Simulation summary

ZnInGaGeN4 in Pm, on the lattice of ZnInGaSnN4 | r²SCAN (remark: doubtful: the gap is so narrow that the bands may be crossed or inverted) | theoretical smallest direct gap 0.125 eV
BaPdAg2 in R-3m | PET-MAD-S 1.6 (machine-learned potential) (remark: without LO-TO splitting) | highest zone-center phonon 178 cm⁻¹